* near-interface O vacancy with incorporated NH in model 2 of the a-SiO2/a-InGaZnO4 stack, 1.3 Å into the amorphous InGaZnO4 from interface 2: HSE06 (remark: one site in one model; the passivant doesn't stay bonded at the defect; includes a wider rearrangement of the stack; an unsure charge correction; its depth differs with its charge; this method missed its lab check) transition level above valence band of amorphous InGaZnO4 (+4/+2) 1.37 eV